Simulation summary

Task: estimate the DFT (r2SCAN) result for Y2HfSi [Pnma].
Answer: net magnetic moment μ 0.00 μ_B/atom

Task: estimate the r2SCAN+rVV10 result for holmium oxybromide [Pmmn] (remark: 4f moments left out).
Answer: net magnetic moment per unit area of a freestanding monolayer 0 μB per nm²

Task: estimate the DFT (r2SCAN) result for Na2HfGeO5 [Pna21] (spin-restricted).
Answer: mass density 4.85 g/cm³ and cohesion energy 5.48 eV/atom

Q: What does DFT (r2SCAN) give for GdAG [P-3m1]?
A: The E_f is -3.27 eV/atom.

Task: estimate the r2SCAN+rVV10 result for MgGaAt5 [C2/m].
Answer: theoretical Eg^dir 1.78 eV

Task: estimate the DFT (r2SCAN) result for SrV3NSe4 [P2/m].
Answer: E_f -1.26 eV/atom

Q: What does DFT (r2SCAN) give for Th2AsS [R-3m]?
A: The modulus of elasticity in shear is 43 GPa and the elastic modulus (E) is 115 GPa.

Task: estimate the DFT (r2SCAN) result for the (100) surface of Ba2CaIrO6 [Fm-3m] (remark: may be polar).
Answer: surface energy γ 1.15 J/m2